Calculated properties

## reaction Ru(dmbd)* + O* → Ru(CH3C(CH2)C(CH2)CH2)* + OH* on Ru(10-15), dmbd: 2,3-dimethylbutadiene
harmonic transition-state theory on rev-vdW-DF2 results
remark: this method missed its lab check on barriers
log10(kf/s⁻¹) at 200 °C, per site at unit coverages: -1.1
log10(kf/s⁻¹) at 300 °C, per site at unit coverages: 1.3
log10(kf/s⁻¹) at 400 °C, per site at unit coverages: 3.0
log10 kb (s⁻¹ per site, unit coverages) at 300 °C: -0.2

## cyclo[CCHCHCHCHCH]* → cyclo[CCCHCHCHCH]* + H* on Ir(211)
harmonic transition-state theory on optB88-vdW//rev-vdW-DF2 results
remark: the same calculation in rev-vdW-DF2 missed its lab check on barriers
log10 k_fwd (s⁻¹) at 200 °C: 3.6
log10 k_fwd (s⁻¹) at 300 °C: 5.2
log10 k_fwd (s⁻¹) at 400 °C: 6.4
log10 kb (s⁻¹ per site, unit coverages) at 300 °C: 4.0

## CH3CHC(ads) → CH2CHC(ads) + H(ads) on Al-terminated RuAl(100)
harmonic transition-state theory on optB88-vdW//rev-vdW-DF2 results
remark: the same calculation in rev-vdW-DF2 missed its lab check on barriers
log10 k_fwd (s⁻¹) at 200 °C: 0.1
log10 k_fwd (s⁻¹) at 300 °C: 2.2
log10 k_fwd (s⁻¹) at 400 °C: 3.7
log10 kb (s⁻¹ per site, unit coverages) at 300 °C: 0.2

## the reaction CH3C* → CH2C* + H* on Al/Ir-terminated IrAl(110)
harmonic transition-state theory on optB88-vdW//rev-vdW-DF2 results
remark: the same calculation in rev-vdW-DF2 missed its lab check on barriers
log10 k_fwd (s⁻¹) at 200 °C: 4.0
log10 k_fwd (s⁻¹) at 300 °C: 5.4
log10 k_fwd (s⁻¹) at 400 °C: 6.3
log10 kb (s⁻¹ per site, unit coverages) at 300 °C: 5.1

## MoO2Cl2* + AlH3* → AlH3Cl* + MoO2Cl* on Mo(110)
harmonic transition-state theory on RPBE//rev-vdW-DF2 results
remark: only an estimate, as no saddle converged
log10(kf/s⁻¹) at 200 °C, per site at unit coverages: -4.9
log10(kf/s⁻¹) at 300 °C, per site at unit coverages: -2.0
log10(kf/s⁻¹) at 400 °C, per site at unit coverages: 0.1

## the reaction Ti(N(CH3)2)4* → Ti(CH3NCH2)(N(CH3)2)3* + H* on Al-terminated Al3Ti(110)
harmonic transition-state theory on RPBE//rev-vdW-DF2 results
remark: the barrier may be too low, as DFT didn't follow the whole path; the reactant is unbound in this method, so this means little
log10 k_fwd (s⁻¹) at 200 °C: 2.5
log10 k_fwd (s⁻¹) at 300 °C: 4.4
log10 k_fwd (s⁻¹) at 400 °C: 5.8

## O transfer from adsorbed cyclo[CH(O)CH2CH2CHCHCH2CH2CH] to the Rh(111) surface to form adsorbed cod, cod: 1,5-cyclooctadiene
harmonic transition-state theory on RPBE//rev-vdW-DF2 results
log10 k_fwd (s⁻¹) at 200 °C: 4.4
log10 k_fwd (s⁻¹) at 300 °C: 5.9
log10 k_fwd (s⁻¹) at 400 °C: 7.0
log10 kb (s⁻¹ per site, unit coverages) at 300 °C: 0.2

## reaction AlH3* + CuCl* → AlH3Cl* + Cu* on Cu(111)
harmonic transition-state theory on RPBE//rev-vdW-DF2 results
remark: a lower path, on which other bonds change too, may exist; further bonds break past the saddle
log10(kf/s⁻¹) at 200 °C, per site at unit coverages: 9.2
log10(kf/s⁻¹) at 300 °C, per site at unit coverages: 9.8
log10(kf/s⁻¹) at 400 °C, per site at unit coverages: 10.2
log10 kb (s⁻¹ per site, unit coverages) at 300 °C: 5.0

## reaction of adsorbed MoO2(NH2) to form adsorbed MoO(NH)(OH) at the molybdenum/nitrogen-terminated (001) face of beta-phase Mo2N
harmonic transition-state theory on rev-vdW-DF2 results
remark: this method missed its lab check on barriers
log10 k_fwd (s⁻¹) at 200 °C: -1.9
log10 k_fwd (s⁻¹) at 300 °C: 0.7
log10 k_fwd (s⁻¹) at 400 °C: 2.5
log₁₀ of the backward rate constant kb (s⁻¹) at 300 °C: 6.1

## reaction Ta((CH3)3CN)(N(CH3)2)(NH)* → Ta((CH3)3CN)(N(CH3)2)* + NH* on N-terminated ε-TaN(10-11)
harmonic transition-state theory on optB88-vdW//rev-vdW-DF2 results
remark: the same calculation in rev-vdW-DF2 missed its lab check on barriers
log10 k_fwd (s⁻¹) at 200 °C: 1.6
log10 k_fwd (s⁻¹) at 300 °C: 3.5
log10 k_fwd (s⁻¹) at 400 °C: 4.9
log10 kb (s⁻¹ per site, unit coverages) at 300 °C: 4.9

## Al(C2H5)3Cl(ads) → Al(C2H5)3(ads) + Cl(ads) on Al-terminated Al3Ta(110)
harmonic transition-state theory on r2SCAN+rVV10//rev-vdW-DF2 results
remark: the same calculation in rev-vdW-DF2 missed its lab check on barriers; the barrier may be too low, as DFT didn't follow the whole path
log10 k_fwd (s⁻¹) at 200 °C: 7.3
log10 k_fwd (s⁻¹) at 300 °C: 8.4
log10 k_fwd (s⁻¹) at 400 °C: 9.1
log10 kb (s⁻¹ per site, unit coverages) at 300 °C: 5.8

## the reaction cyclo[C(CHCH3)CHCHCHCH]* + O* → cyclo[C(CHCH2)CHCHCHCH]* + OH* on Co(0001)
harmonic transition-state theory on optB88-vdW//rev-vdW-DF2 results
remark: the same calculation in rev-vdW-DF2 missed its lab check on barriers
log10(kf/s⁻¹) at 200 °C, per site at unit coverages: 2.1
log10(kf/s⁻¹) at 300 °C, per site at unit coverages: 4.0
log10(kf/s⁻¹) at 400 °C, per site at unit coverages: 5.3
log10 kb (s⁻¹ per site, unit coverages) at 300 °C: 4.7

## formation of SiN(C(CH3)(NCH(CH3)2))(CH(CH3)2)* and I* from SiIN(C(CH3)(NCH(CH3)2))(CH(CH3)2)* on the NiSi(111) surface terminated by Ni and Si atoms
harmonic transition-state theory on rev-vdW-DF2 results
remark: this method missed its lab check on barriers; the surface itself rearranges; the saddle has no imaginary mode on a rigid slab
log10 k_fwd (s⁻¹) at 200 °C: 12.0
log10 k_fwd (s⁻¹) at 300 °C: 12.3
log10 k_fwd (s⁻¹) at 400 °C: 12.4

## reaction TiCpCl* → TiCl* + (Cp)* on Si-terminated C54-TiSi2(111)
harmonic transition-state theory on RPBE//rev-vdW-DF2 results
remark: the saddle is mainly another motion than the bond's breaking
log10 k_fwd (s⁻¹) at 200 °C: 1.2
log10 k_fwd (s⁻¹) at 300 °C: 3.3
log10 k_fwd (s⁻¹) at 400 °C: 4.8

## transfer of CH3CH(CH2)CH3 from adsorbed Al(CH3CH(CH2)CH3)(Me-amd) onto the Al/Rh-terminated RhAl(110) surface to leave adsorbed Al(Me-amd), Me-amd: N,N'-dimethylacetamidinate
harmonic transition-state theory on rev-vdW-DF2 results
remark: this method missed its lab check on barriers
log10 k_fwd (s⁻¹) at 200 °C: 7.5
log10 k_fwd (s⁻¹) at 300 °C: 8.6
log10 k_fwd (s⁻¹) at 400 °C: 9.4
log10 kb (s⁻¹ per site, unit coverages) at 300 °C: 7.9

## RuCl2_ads → RuCl_ads + Cl_ads step on the Ru/Si-terminated surface of CsCl-type RuSi(110)
harmonic transition-state theory on RPBE//rev-vdW-DF2 results
log10 k_fwd (s⁻¹) at 200 °C: 4.0
log10 k_fwd (s⁻¹) at 300 °C: 5.6
log10 k_fwd (s⁻¹) at 400 °C: 6.7
log10 kb (s⁻¹ per site, unit coverages) at 300 °C: 7.8

## decomposition of chemisorbed or physisorbed CH3CHCHC to surface-bound CH2CHCHC and H on Al/Sc-terminated Al3Sc(111)
harmonic transition-state theory on optB88-vdW//rev-vdW-DF2 results
remark: the same calculation in rev-vdW-DF2 missed its lab check on barriers
log10 k_fwd (s⁻¹) at 200 °C: 4.7
log10 k_fwd (s⁻¹) at 300 °C: 6.0
log10 k_fwd (s⁻¹) at 400 °C: 6.9
log10 kb (s⁻¹ per site, unit coverages) at 300 °C: 5.0

## AlH2Cl* → AlH2* + Cl* on the Al-terminated θ-CuAl2(001) surface
harmonic transition-state theory on RPBE//rev-vdW-DF2 results
log10 k_fwd (s⁻¹) at 200 °C: 10.2
log10 k_fwd (s⁻¹) at 300 °C: 10.7
log10 k_fwd (s⁻¹) at 400 °C: 11.0
log10 kb (s⁻¹ per site, unit coverages) at 300 °C: 10.6
log10 of the reaction probability per gas-surface collision at 300 °C: 0.0

## the reaction SiH3F* → SiH3* + F* on Si-terminated TaSi2(10-12)
harmonic transition-state theory on RPBE//rev-vdW-DF2 results
log10 k_fwd (s⁻¹) at 200 °C: 7.2
log10 k_fwd (s⁻¹) at 300 °C: 8.2
log10 k_fwd (s⁻¹) at 400 °C: 8.8
log10 kb (s⁻¹ per site, unit coverages) at 300 °C: 6.9
log10 of the reaction probability per gas-surface collision at 300 °C: -6.1

## decomposition of *CCC to *C2 and *C over IrSi(011) with Si termination (axis convention b < a < c)
harmonic transition-state theory on optB88-vdW//rev-vdW-DF2 results
remark: the same calculation in rev-vdW-DF2 missed its lab check on barriers
log10 k_fwd (s⁻¹) at 200 °C: -3.9
log10 k_fwd (s⁻¹) at 300 °C: -0.9
log10 k_fwd (s⁻¹) at 400 °C: 1.2
log10 kb (s⁻¹ per site, unit coverages) at 300 °C: 6.5

## the reaction SiH3* → SiH2* + H* on Si-terminated tetragonal MoSi2(112)
harmonic transition-state theory on RPBE//rev-vdW-DF2 results
remark: the saddle has no imaginary mode on a rigid slab
log10 k_fwd (s⁻¹) at 200 °C: 6.6
log10 k_fwd (s⁻¹) at 300 °C: 7.4
log10 k_fwd (s⁻¹) at 400 °C: 8.0
log10 kb (s⁻¹ per site, unit coverages) at 300 °C: 6.5

## CH3CH(O)CHN(CH2)CH2(ads) → CH3CHCHN(CH2)CH2(ads) + O(ads) on Si-terminated NiSi2(111)
harmonic transition-state theory on r2SCAN+rVV10//rev-vdW-DF2 results
remark: the same calculation in rev-vdW-DF2 missed its lab check on barriers
log10 k_fwd (s⁻¹) at 200 °C: 2.7
log10 k_fwd (s⁻¹) at 300 °C: 4.7
log10 k_fwd (s⁻¹) at 400 °C: 6.0